Computed values

tetragonal SnO, F interstitial defect / r2SCAN+rVV10 / Bader charge of the F atom (defect charge +1) -0.81 e / Bader charge of the F atom (defect charge -1) -0.86 e